low-density amorphous InGaZnO4 (5.24 g/cm³), In atom (bonded to 5 O; 3.87 Å from the defect) at interstitial H (charge +1; as a hydroxyl; nearest metals In at 2.6 Å, Zn at 2.7 Å, Zn at 2.7 Å, Zn at 2.7 Å and Ga at 3.3 Å) | LAK on r2SCAN geometries (remark: such values missed their lab check, which had only other elements; a learned potential made the glass) | ¹¹⁵In C_Q: -232 MHz
Pt in place of one Mo atom 1.4 Å below the Mo(100) surface | BEEF-vdW on rescaled rev-vdW-DF2 geometries (remark: the same calculation in rev-vdW-DF2 missed its lab check on pure metals) | substitutional energy of Pt at the Mo site (μ_Pt and μ_Mo from the pure solids): 0.09 eV | energy change on moving the impurity to this site from an equivalent site 4.6 Å below the surface: -0.14 eV